- TiTaO4 in Cmmm, no. 65: r²SCAN (remark: doubtful: it includes the strain energy of another functional's geometry) energy relative to the Cmc21 structure -152.2 meV/atom
- SnO in F-43m, no. 216: r²SCAN (remark: doubtful: it includes the strain energy of another functional's geometry) energy relative to the Cmc21 structure 473.4 meV/atom
- Al2O3 in R-3, no. 148: rigid-ion Morse (force field) energy relative to the Cmc21 structure -135.4 meV/atom
- BiPd in Pm-3m, no. 221: PBEsol (remark: doubtful: it includes the strain energy of another functional's geometry) energy relative to the Cmc21 structure 72.19 meV/atom